Simulation summary

* Cd2 Hg3 Sn1 Te6 [Cm, #8], at 2 GPa: WC average DOS within approximately ±0.4 eV of the Fermi level 0.330 states/eV per atom
* zinc orthosilicate phase II, at 2.5 GPa: DFT-r2SCAN calculated lowest direct band-gap energy E_dir 3.545 eV; vs expt.: Zn2SiO4 (willemite, R-3) at ambient pressure: band gap = 5.4 eV